DFT-PBEsol predicts that monoclinic ordered Sn0.25Ge0.75Se0.375S0.125Te0.5 (space group Pm, #6) has an energy of mixing from SnGe3Se2Te2 and SnGe3S2Te2 in the R3m structure of 0.758 meV/atom.